formula & system & method & remark & interfacial Zr–Ru contact density (Zr in the film, Ru in the electrode) [per nm²] & min. contact length (film Zr to electrode Ru) [Å] & average length of interfacial contacts between Zr atoms of the film and Ru atoms of the electrode [Å] \\
\hline
a shorted capacitor of polar (Pca21) Hf0.5Zr0.5O2 (111) between Ru(0001) electrodes & 6 cation planes thick, ordered alloy, hcp Ru strained to fit the film, abrupt single-domain model, polarization counted from cubic fluorite, with 1/4 O added for each outermost cation at its top interface, polarized toward the top interface, at the interface that the polarization points toward & r2SCAN+rVV10 & not checked against measurements & 13.3 & 3.13 & 3.32 \\